{"compound": "rhombohedral PdCoOS", "space_group": "No. 160", "method": "DFT-PBEsol", "remark": "doubtful", "density of states within about 0.2 eV of the Fermi level [states/eV per atom]": 0.402}
{"compound": "Cu3Au-type TaIr3", "system": "+2.25% biaxial strain in the (001) plane", "method": "vdW-DF-C09", "density of states within about 0.2 eV of the Fermi level [states/eV per atom]": 0.399, "mean Fermi velocity [10⁵ m/s]": 5.877, "energy relative to the unstrained cell [meV/atom]": 26.09, "mean in-plane stress, positive in tension [GPa]": 12.25}
{"compound": "orthorhombic NbMoN2", "space_group": "No. 25", "system": "on the lattice of WMoN2", "method": "WC", "density of states within about 0.2 eV of the Fermi level [states/eV per atom]": 0.398, "mean Fermi velocity [10⁵ m/s]": 4.629}
{"compound": "orthorhombic BaFeSTe", "space_group": "No. 25", "method": "DFT-PBE", "density of states within about 0.2 eV of the Fermi level [states/eV per atom]": 0.905, "spin polarisation near the Fermi level [%]": -59.05, "largest spin moment on one atom [μB]": 2.529}
{"compound": "Fe5Co2Pt2Ni", "space_group": "P4/mmm", "method": "DFT-PBEsol", "density of states within about 0.2 eV of the Fermi level [states/eV per atom]": 0.809, "spin polarisation near the Fermi level [%]": -54.57, "largest spin moment on one atom [μB]": 2.746}
{"compound": "orthorhombic Cr3Fe3Ge2", "space_group": "No. 38", "method": "r²SCAN+rVV10", "remark": "doubtful", "density of states within about 0.2 eV of the Fermi level [states/eV per atom]": 0.620, "spin polarisation near the Fermi level [%]": 8.66, "largest spin moment on one atom [μB]": 2.456}
{"compound": "rhombohedral Li2NbOsO6", "space_group": "No. 148", "method": "DFT-PBEsol", "density of states within about 0.2 eV of the Fermi level [states/eV per atom]": 0.470, "spin polarisation near the Fermi level [%]": 43.99}
{"compound": "tetragonal WGeSi", "space_group": "No. 107", "system": "+0.75% biaxial strain in the (100) plane", "method": "DFT-PBEsol", "density of states within about 0.2 eV of the Fermi level [states/eV per atom]": 0.182, "mean Fermi velocity [10⁵ m/s]": 4.778, "energy relative to the unstrained cell [meV/atom]": 2.241, "mean in-plane stress, positive in tension [GPa]": 3.374}
{"compound": "PtNi3Ge4", "space_group": "Pm", "system": "+1% biaxial strain in the (100) plane", "method": "DFT-PBE", "density of states within about 0.2 eV of the Fermi level [states/eV per atom]": 0.377, "energy relative to the unstrained cell [meV/atom]": 1.615, "mean in-plane stress, positive in tension [GPa]": 1.581}
{"compound": "tetragonal InGaTe2", "space_group": "No. 123", "method": "PBEsol+D3(BJ)", "density of states within about 0.2 eV of the Fermi level [states/eV per atom]": 0.409}
{"compound": "tetragonal TiAu2", "space_group": "No. 139", "method": "DFT-PBEsol", "density of states within about 0.2 eV of the Fermi level [states/eV per atom]": 0.607, "mean Fermi velocity [10⁵ m/s]": 2.050, "spin polarisation near the Fermi level [%]": 31.94, "largest spin moment on one atom [μB]": 0.227}
{"compound": "trigonal Ga2NP", "space_group": "No. 156", "system": "+1.2% uniaxial strain along [0001]", "method": "DFT-r2SCAN", "density of states within about 0.2 eV of the Fermi level [states/eV per atom]": 0.068, "energy relative to the unstrained cell [meV/atom]": 1.791, "uniaxial stress, positive in tension [GPa]": 3.002}
{"compound": "monoclinic CoNi2Cu", "space_group": "No. 12", "system": "+1% biaxial strain in the (001) plane", "method": "DFT-PBE", "density of states within about 0.2 eV of the Fermi level [states/eV per atom]": 1.041, "mean Fermi velocity [10⁵ m/s]": 2.665, "spin polarisation near the Fermi level [%]": -66.71, "largest spin moment on one atom [μB]": 1.709}
{"compound": "hexagonal WHfSe4", "space_group": "No. 187", "method": "optB88-vdW", "density of states within about 0.2 eV of the Fermi level [states/eV per atom]": 0.155, "shear modulus (Hill average) [GPa]": 22.16, "Young's modulus (Hill average) [GPa]": 56.91, "elastic constant C11 [GPa]": 143.1, "elastic constant C12 [GPa]": 52.49, "elastic constant C13 [GPa]": 9.97}
{"compound": "monoclinic Ti5WC3", "space_group": "No. 8", "method": "DFT-PBEsol", "density of states within about 0.2 eV of the Fermi level [states/eV per atom]": 0.608}
{"compound": "tetragonal AgMgSb", "space_group": "No. 129", "system": "on the lattice of KMgSb", "method": "DFT (LDA)", "remark": "doubtful", "density of states within about 0.2 eV of the Fermi level [states/eV per atom]": 0.330}
{"compound": "trigonal InCu2", "space_group": "No. 164", "method": "DFT-PBE", "density of states within about 0.2 eV of the Fermi level [states/eV per atom]": 0.324, "mean Fermi velocity [10⁵ m/s]": 10.12}
{"compound": "tetragonal TaMoN", "space_group": "No. 129", "method": "DFT-PBEsol", "density of states within about 0.2 eV of the Fermi level [states/eV per atom]": 0.251, "Drude plasma energy (mean over directions) [eV]": 5.658, "Drude plasma energy (in the basal plane) [eV]": 6.737, "Drude plasma energy (along c) [eV]": 2.293, "resistivity times mean free path, ρλ (mean over directions) [10⁻¹⁶ Ω m²]": 12.79, "resistivity times mean free path, ρλ (in the basal plane) [10⁻¹⁶ Ω m²]": 9.084}
{"compound": "tetragonal Sr2ZrRuO6", "space_group": "No. 87", "method": "optB88-vdW", "density of states within about 0.2 eV of the Fermi level [states/eV per atom]": 0.277, "spin polarisation near the Fermi level [%]": -94.51, "largest spin moment on one atom [μB]": 1.351}
{"compound": "Ni", "method": "WC", "density of states within about 0.2 eV of the Fermi level [states/eV per atom]": 1.605, "mean Fermi velocity [10⁵ m/s]": 2.924, "spin polarisation near the Fermi level [%]": -78.42, "largest spin moment on one atom [μB]": 0.666, "experiment": "ordered moment 0.6 μB (fcc, for Ni, 0 K, neutron diffraction)"}
{"compound": "B2 RhAl", "space_group": "Pm-3m", "method": "SCAN", "remark": "doubtful", "density of states within about 0.2 eV of the Fermi level [states/eV per atom]": 0.221}
{"compound": "tetragonal ZrSiTe", "space_group": "No. 129", "method": "PBE+D3(BJ)", "remark": "doubtful", "density of states within about 0.2 eV of the Fermi level [states/eV per atom]": 0.101}
{"compound": "monoclinic SbNbF8", "space_group": "No. 12", "method": "DFT-PBE", "density of states within about 0.2 eV of the Fermi level [states/eV per atom]": 0.259}
{"compound": "monoclinic Zr2Se3Te", "space_group": "No. 8", "system": "+1% biaxial strain in the (100) plane, other dimensions held", "method": "DFT (LDA)", "density of states within about 0.2 eV of the Fermi level [states/eV per atom]": 0.126, "energy relative to the unstrained cell [meV/atom]": 1.812, "mean in-plane stress, positive in tension [GPa]": 1.183}